Computed values

Calculations on monoclinic Sc2In3B3N8 [Pm, No. 6] with DFT (PBEsol) yield a mean distance d_avg of the 4 nearest atoms from the In site of 2.120 angstrom.

With DFT (PBEsol), we obtain for monoclinic ScIn3N4 [Cm, No. 8] a mean distance d_avg of the 4 nearest atoms from the In site of 2.159 angstrom.

Calculations on monoclinic Sc2InAlO6 [Cm, No. 8] with DFT (PBEsol) yield a mean distance d_avg of the 4 nearest atoms from the In site of 2.097 angstrom.

Calculations on In2Al3BN6 [Cm] with DFT (PBEsol) yield a mean distance d_avg of the 4 nearest atoms from the In site of 2.118 angstrom.

With PBE+D3(BJ), we obtain for InAl2BN4 [Cm] a mean distance d_avg of the 4 nearest atoms from the In site of 2.123 angstrom.

Calculations on monoclinic GaInN2 [Cm, No. 8] with DFT (PBE) yield a mean distance d_avg of the 4 nearest atoms from the In site of 2.165 angstrom.

Calculations on monoclinic YInAlN3 [P2_1, No. 4] with DFT (PBE) yield a mean distance d_avg of the 4 nearest atoms from the In site of 2.194 angstrom.

With rev-vdW-DF2, we obtain for monoclinic InB3N4 [Pm, No. 6] a mean distance d_avg of the 4 nearest atoms from the In site of 2.149 angstrom.